DFT results

5-coordinate surface site on α-AlF3(01-12), reaction Al(DME)* + 3 F* → Al vacancy + AlF3(DME)(g) (DME = 1,2-dimethoxyethane) at a top Al atom (originally bonded to 5 F), 1.92 nm² cell by ωB97M-V//r²SCAN+rVV10 (remark: not checked against measurements) -> E_des of the etch product 6.50 eV
sixfold-coordinated site on GaF3(01-12), reaction Ga(OCH3)* + 2 F* → Ga vacancy + GaF2(OCH3)(g) at a top Ga atom (originally bonded to 6 F), 2.01 nm² cell by HSE06-D3(BJ)//r²SCAN+rVV10 (remark: not checked against measurements; a state may be metastable) -> E_des of the etch product 4.54 eV
F-covered monoclinic HfO2(-111), 18.3 F atoms/nm², reaction Hf(NH3)2* + 4 F* → Hf vacancy + HfF4(NH3)2(g) at a top Hf atom (originally bonded to 6 F; already out on the surface, 6.3 Å from its lattice site), in a rebuilt form of the surface, 1.31 nm² cell by r²SCAN+rVV10 (remark: not checked against measurements; the surface has many rebuilt forms, and lower ones may exist; the surface is metastable, as it has a lower form) -> E_des of the etch product 3.74 eV
surface-fluorinated α-Al2O3(0001), 15.3 F nm⁻², reaction Al(NH2)2* + F* → Al vacancy + AlF(NH2)2(g) at a top Al atom (originally bonded to 3 O and 3 F), 1.37 nm² cell by HSE06-D3(BJ)//r²SCAN+rVV10 (remark: not checked against measurements; a state may be metastable) -> E_des of the etch product 4.94 eV
β-ZrF4(100) decorated with a single ZrF4 unit, reaction Zr(NMe3)* + 4 F* → ZrF4(NMe3)(g) at the added Zr atom (originally bonded to 6 F), 1.54 nm² cell by HSE06-D3(BJ)//r²SCAN+rVV10 (remark: not checked against measurements) -> E_des of the etch product 1.97 eV